Computed values

one In atom on free-standing monolayer 1H-MoS2 with O substituting both S atoms of one column, where it lands, in a periodic sheet of 81 atoms by r2SCAN+rVV10 (remark: the spin state depends on the k-mesh) → absolute HOMO level on the vacuum scale, atom side -4.21 eV, LUMO level, with the atom-side vacuum level as zero -4.12 eV
single Cd atom on S-deficient freestanding monolayer 1T-ZrS2, with a closest pair of S atoms removed from the top and bottom surfaces, where it lands, in a periodic sheet of 46 atoms by r2SCAN+rVV10 (remark: the spin state depends on the k-mesh) → absolute HOMO level on the vacuum scale, atom side -4.97 eV, LUMO level, with the atom-side vacuum level as zero -4.81 eV